Computed values

With PBEsol ΔSCF on r2SCAN geometries, we obtain for Be on C's site in 4H-SiC (P63mc) (4H polytype, charge +2, on the C site with 4 Si at 1.89 Å, atom: Be with 3 C at 1.83 to 1.84 Å and 6 Si at 2.20 to 2.44 Å, part of the defect) (remark: such values missed their lab check, which had only other elements) a ΔEB(Be 1s) relative to Be_Si (q = -2) of 3.50 eV.